Simulation summary

GGA-PBEsol predicts that a neutral Nb-site vacancy (VNb) (site 4 of 5) in MoNb₁₀ in C2/m, No. 12 (33-atom cell, Nb-rich) has a formation energy of 3.35 eV.
HISS predicts that a (100)-oriented surface of NbLaPO in P4/nmm, No. 129 (6.0 Å film) (remark: doubtful: it includes the strain energy of another functional's geometry) has a specific surface energy of 1.61 J m⁻².